Calculated properties

Task: estimate the rSCAN result for the point defect Hg_Au in Mg3Au in P6_3/mmc (1 out of 8).
Answer: mean density of states in a window of roughly ±0.4 eV centred on EF 0.279 states/eV per atom

Task: estimate the DFT (r2SCAN) result for the point defect La_Ba in BaAu5 in P6/mmm (1 out of 6) (remark: doubtful).
Answer: mean density of states in a window of roughly ±0.4 eV centred on EF 0.372 states/eV per atom

Q: What does DFT-PBEsol give for the point defect C_N (next to 3 V and 3 Zr) in Zr2VN3 in P-3m1 (1 out of 12) (remark: doubtful)?
A: The mean density of states in a window of roughly ±0.4 eV centred on EF is 0.438 states/eV per atom.

Task: estimate the DFT (r2SCAN) result for the point defect v_N⁰ (site 1 of 4) in Ga3N2P in P3m1 (calculated in a cell of 36 atoms).
Answer: mean density of states in a window of roughly ±0.4 eV centred on EF 0.131 states/eV per atom

Q: What does AM05 give for the point defect Cu_Ni in C1b NiMnSb (doped with 12.5% copper)?
A: The mean density of states in a window of roughly ±0.4 eV centred on EF is 0.314 states/eV per atom, the total magnetic moment per cell is 33.03 μB and the highest spin moment of any atom is 3.703 μB.

Task: estimate the WC result for lithium cuprate (Li2CuO2) in C2/m (remark: doubtful).
Answer: mean density of states in a window of roughly ±0.4 eV centred on EF 0.443 states/eV per atom

Q: What does DFT-PBEsol give for a neutral Si vacancy (site 1 of 4) in W3MoSi8 in P2/m (24-atom cell)?
A: The mean density of states in a window of roughly ±0.4 eV centred on EF is 0.363 states/eV per atom.

Task: estimate the DFT (LDA) result for TiNiCd in P-62m.
Answer: mean density of states in a window of roughly ±0.4 eV centred on EF 0.945 states/eV per atom

Q: What does DFT (r2SCAN) give for a neutral B interstitial in Zr3Ti2Si3 in P63/mcm (32-atom cell)?
A: The mean density of states in a window of roughly ±0.4 eV centred on EF is 0.563 states/eV per atom.

Task: estimate the DFT (r2SCAN) result for the point defect In_Mo in MoOSe in P2_13 (doped with 25% indium).
Answer: mean density of states in a window of roughly ±0.4 eV centred on EF 0.629 states/eV per atom

Q: What does DFT-PBEsol give for Mn substituting for Fe (14-fold site) in Fe6Al2C in P4/mmm (1 in 24)?
A: The mean density of states in a window of roughly ±0.4 eV centred on EF is 0.836 states/eV per atom, the spin polarization ratio near the Fermi energy is -39.42 %, the total magnetic moment per cell is 39.57 μB and the highest spin moment of any atom is 2.214 μB.

Q: What does DFT (r2SCAN) give for W2MoGeSi5 in I4mm?
A: The mean density of states in a window of roughly ±0.4 eV centred on EF is 0.113 states/eV per atom.

Q: What does optB88-vdW give for the point defect Sb_Te (next to 3 Ta) in TaWTe4 in P-6m2 (doped with 25% antimony) (remark: doubtful: the average over energy may be far from the value at the Fermi level itself, and can even change the other way)?
A: The mean density of states in a window of roughly ±0.4 eV centred on EF is 0.509 states/eV per atom.

Q: What does AM05 give for PdZnAl4 in I222 (ε_biaxial = -1.2%, strain plane (100))?
A: The mean density of states in a window of roughly ±0.4 eV centred on EF is 0.347 states/eV per atom.

Task: estimate the DFT (r2SCAN) result for ordered TiGe0.5Si1.5 in C2.
Answer: mean density of states in a window of roughly ±0.4 eV centred on EF 0.326 states/eV per atom

Q: What does DFT (r2SCAN) give for the point defect Cd_In in Ti2InC MAX phase (1 out of 8)?
A: The mean density of states in a window of roughly ±0.4 eV centred on EF is 0.370 states/eV per atom.

Q: What does SCAN give for WMo7N8 in Cm?
A: The mean density of states in a window of roughly ±0.4 eV centred on EF is 0.372 states/eV per atom.

Q: What does DFT (LDA) give for MgCuSn in F-43m?
A: The mean density of states in a window of roughly ±0.4 eV centred on EF is 0.324 states/eV per atom.

Q: What does SCAN give for the point defect v_S⁰ (next to 3 W) in TaWS4 in P-6m2 (calculated in a cell of 24 atoms)?
A: The mean density of states in a window of roughly ±0.4 eV centred on EF is 0.401 states/eV per atom.

Task: estimate the DFT (r2SCAN) result for the point defect N_O (6-fold site) in barium cuprate (BaCuO2) in Cmcm (doped with 12.5% nitrogen).
Answer: mean density of states in a window of roughly ±0.4 eV centred on EF 0.294 states/eV per atom

Q: What does DFT-PBEsol give for Hf3ZrC2Si2 in Pm?
A: The mean density of states in a window of roughly ±0.4 eV centred on EF is 0.283 states/eV per atom.

Q: What does LAK give for a neutral Ta-on-Hf antisite (next to 4 Hf and 10 Si) in Hf3TaSi8 in C222 (24-atom cell)?
A: The mean density of states in a window of roughly ±0.4 eV centred on EF is 0.229 states/eV per atom.

Q: What does DFT-PBEsol give for Ta4C3 in R3m?
A: The mean density of states in a window of roughly ±0.4 eV centred on EF is 0.305 states/eV per atom.

Q: What does DFT (LDA) give for Sb substituting for Sn (site 1 of 2) in Sn in P63/mmc (12.5% Sb)?
A: The mean density of states in a window of roughly ±0.4 eV centred on EF is 0.323 states/eV per atom.